Calculated properties

Within hybrid DFT (HSE06), a Ca atom occupying an Al lattice site complexed with a Be atom occupying an Al lattice site in wurtzite AlN (charge -1, spin 1/2, about C1 symmetry, nucleus: Al with 4 N at 1.85 to 1.92 Å, 1.92 Å from the atom with the most spin) (remark: the isotropic part lacks core polarization) is found to have an isotropic ²⁷Al HFCC of -22.7 MHz and a b(²⁷Al) = (A<sub>∥</sub> − A<sub>iso</sub>)/2 of 0.84 MHz.